Calculations on V₂Al₃ [P4₁32, No. 213] with GGA-PBEsol yield a mean atomic volume of 14.7 Å^3/atom.
Calculations on S-site Sb (Sb_S) in ordered Mg₀.₂₅Hg₀.₂₅Zn₀.₅S [I4̄2m, No. 121] (1 in every 16 substituted) with r2SCAN+D3(BJ) (remark: doubtful) yield a substitutional energy of 3.09 eV.
Calculations on Pd-site Lu (Lu_Pd) in delafossite PdCoO₂ [R3̄m, No. 166] (1 in every 7 substituted) with PBEsol+DMFT yield a largest lasting magnetic moment of any d shell in the paramagnetic regime of 0.136 μ_B and a largest instantaneous d-shell magnetic moment of 1.019 μ_B.
With r2SCAN+D3(BJ), we obtain for a nanosheet of Nb₃Te₂ [I4/mmm, No. 139] (2L) (remark: doubtful) an E_vac − E_F of 3.83 eV.